Computed values

At the DFT-PBEsol level, Ba3ZrTi2O9 (Cmm2) shows a formation enthalpy of -3.31 eV/atom.
According to MACE-MPA-0 (machine-learned potential), Ba2BiSbO6 (R-3) (+1.6% biaxial strain in the (10-10) plane, other dimensions held) has a strain energy of 6.617 meV atom⁻¹ and a half-trace of the in-plane stress tensor (compression negative) of 3.938 GPa.